DFT results

## Y2Zn (I4/mcm)
r²SCAN results
formation enthalpy: -0.2 eV/atom

## TiTaNbAl (F-43m), same cell size and shape as TiTaMoAl
DFT-LDA results
electronic DOS in a window of about ±0.2 eV centered on the Fermi energy: 0.877 states/eV per atom
Fermi velocity averaged over the Fermi surface: 3.029 10⁵ m/s